Simulation summary

Crystal; Space group; Case; Theory; Result
rhombohedral BaPdZnAl; R3m, no. 160; -; PET-OMAD-S (machine-learned potential); lowest optical phonon at the zone centre (negative if imaginary) 66.22 cm⁻¹
monoclinic WMo3C2; P2, no. 3; neutral Mo vacancy (VMo) (site 1 of 3), 24-atom supercell, referenced to the pure elements; DFT-PBEsol; formation energy 2.76 eV